r2SCAN gives the (10-1) surface of Y4Ga2O in P21/m a γ_surf of 1.0 J m⁻².

r2SCAN predicts that Zr₄ON₃ in #65 has a Wulff shape elongation of 1.02, a degree of flatness of the equilibrium particle shape of 1.08, a largest {hkl} Wulff area fraction of 44 %, a mean specific surface energy of the Wulff polyhedron of 1.644 J m⁻², an E_f of a 5 nm nanoparticle of -1.944 eV per atom and a sphericity Ψ of the equilibrium particle shape of 0.88.

derived from HSE06, and from the study of doping limits (r2SCAN+rVV10, against HSE06's band edges) gives Ag2CdSnTeSe3 in Cm an energy span from the hole-doping limit to the electron-doping limit of 0.60 eV.

r2SCAN predicts that Mn4Al3 in C2/m has an E_form of -0.2 eV per atom.

r2SCAN+rVV10 predicts that HfTi₃ in #194 has a total magnetic moment per atom of 0.0 μB/atom.

r2SCAN predicts that Mg₄Ni₅Sb₄ in #160 has a shear modulus of 50 GPa and an E of 129 GPa.

r2SCAN+rVV10 gives Ta3Sb5O15 in Pnc2 a total magnetic moment per atom of 0.0 μB/atom.

HSE06 predicts that Na2HgF4 in I41/amd has a theoretical minimum direct band gap of 4.59 eV.

r2SCAN predicts that Ba3WO6 in Fm-3m has an E_form of -2.8 eV per atom.

PBEsol predicts that zinc-blende CdSe has a theoretical density of 5.65 g/cm^3 and a signed distance to the hull of all other phases (positive above) of -326 meV/atom. As measured, it has a density of 5.655 g/cm³ (zincblende, 300 K).

r2SCAN gives the (011̄5) Y₃Se₂ surface in #166 a γ_surf of 0.6 J m⁻².

r2SCAN+rVV10 predicts that ilmenite TiSnO₃ has a theoretical density of 4.69 g/cm^3, a signed distance to the hull of all other phases (positive above) of 27 meV/atom and a cohesion energy of 5.97 eV per atom.

r2SCAN+rVV10 predicts that Cd₂MnTe₃ in #156 has a total magnetic moment per atom of 0.0 μB/atom.

r2SCAN predicts that BaCu₄P₂ in #166 has an E_form of -0.4 eV per atom.

r2SCAN predicts that SrGeO₄H₂ in #122 has an E_form of -2.0 eV per atom.

r2SCAN+U, scaled to measurement gives Zn(BF₄)F in #15 an Eem(Mn²⁺) from r²SCAN+U of 2.17 eV.